Within HSE06 on r2SCAN+rVV10 geometries, polar orthorhombic Hf₀.₅Zr₀.₅O₂ (space group Pca2_1) with 3.12% of the cations replaced by Sc and 1.56% of the anions replaced by F (at zero stress, one Zr₁₆Hf₁₅ScO₆₃F SQS realization, spatially uniform switching, roles of polar and spacer layers exchanged) (remark: not checked against measurements; may be too low, as this method's own top may lie elsewhere; another path to the same state is lower) is found to have a switching barrier of 55.4 meV per formula unit.
Within r²SCAN, polar orthorhombic HfO₂ (space group 29) with cation-site Ca at 6.25% and compensating O vacancies on 3.12% of the O sublattice ((001) film, -2% biaxial strain, Hf₃₀Ca₂O₆₂ SQS cell, homogeneous polarization switching with polar and spacer layers interchanged) (remark: not checked against measurements) is found to have a switching barrier of 77.4 meV per formula unit, an energy of the reversed state relative to the start, with the dopants left in place of 54.6 meV per formula unit and a spontaneous polarization (half the charge switched along c) of 50.7 μC/cm².
polar o-HfO₂ co-doped on the cation sublattice with Ca (3.12%) and Nb (6.25%) (stress-free, single Hf₂₉Nb₂CaO₆₄ special quasirandom structure, collective polarization reversal through the nonpolar tetragonal intermediate) was studied in HSE06 on r2SCAN+rVV10 geometries (remark: not checked against measurements), where its switching barrier equals 63.4 meV per formula unit.
polar o-ZrO₂ co-doped on the cation sublattice with Mg (6.25%) and Nb (12.5%) (stress-free, single Zr₂₆Nb₄Mg₂O₆₄ special quasirandom structure, collective polarization reversal through the nonpolar tetragonal intermediate) was studied in r2SCAN+rVV10 (remark: not checked against measurements), where its switching barrier equals 31.3 meV per formula unit, its energy of the reversed state relative to the start, with the dopants left in place equals -7.4 meV per formula unit and its spontaneous polarization (half the charge switched along c) equals 52.3 μC/cm².